Simulation summary

According to r2SCAN+rVV10, the reaction BH3(g) → BH2* + H* (dissociative adsorption; BH2 goes to the B atom and H to the Ge atom) at the two atoms of one dimer (bare Ge and bare B) on adsorbate-free Ge(001)-(2×1) (lateral cell area of 2.56 nm²) has a d(B-B) of the new bond, product of 1.65 Å and a H–Ge distance for the bond formed in the reaction, in the product of 1.55 Å.